First-principles data

crystal & space group & case & method & remark & result \\
\hline
Cu2VS4 & P-42m & +2.4% biaxial strain in the (001) plane, other dimensions held & HSE06+D3(BJ) & - & density of states within about 0.2 eV of the Fermi level 0.590 states/eV per atom; energy relative to the unstrained cell 8.038 meV/atom; mean in-plane stress, positive in tension 2.719 GPa \\
monoclinic ScGe$_{2}$SbSe$_{2}$S$_{3}$ & Cm & - & r2SCAN & - & highest zone-centre vibration of the computed cell 303.6 cm⁻¹ \\
monoclinic HgSbP & Cm & - & r2SCAN-L & - & density of states within about 0.2 eV of the Fermi level 0.071 states/eV per atom \\
tetragonal Mg$_{5}$Zn$_{2}$O$_{7}$ & I4/mmm & P = 5 GPa & r2SCAN & - & volume 9.2 Å³ per atom \\
rhombohedral RbClF$_{6}$ & R-3m & - & PBEsol & - & elastic Debye temperature 179.7 K \\
orthorhombic Pd$_{4}$SiGe & Imma & - & HSE06 & - & computed band gap 0.00 eV \\
trigonal InAlSb$_{2}$ & P3m1 & -1.5% biaxial strain parallel to (0001) & r2SCAN & without LO-TO splitting & highest zone-center phonon 313 cm⁻¹ \\
tetragonal RuCu$_{2}$ & I4/mmm & - & r2SCAN & - & resistivity from phonons at 300 K (in the basal plane) 15.28 μΩ cm; resistivity from phonons at 300 K (along c) 43.26 μΩ cm; electron-phonon coupling constant λ 1.065; electrons' mean free path at 300 K 5.154 nm \\